Simulation summary

Calculations on a surface Ga atom (bonded to H and 3 N; 0.1 Å above the adsorbate-free surface's top heavy atom; one of 2 alike) beside reacted Si2H6 (split into H4Si2 (on N) and 2 × H (on Ga)) on bare (10$\bar{1}$0) face of GaN (coverage 1.01 per nm²) with PBEsol ΔSCF on r²SCAN+rVV10 geometries (remark: its lab check passed, but had no case like this; other products may be lower) yield a Ga 2p3/2 BE shift from the substrate signal of 0.33 eV.